Simulation summary

crystal; space group; system; method; O adsorption energy at a metal or metalloid cation site [eV]
Ti11IrO24; C2; (30-1) surface, on: cation; r²SCAN+U; 1.28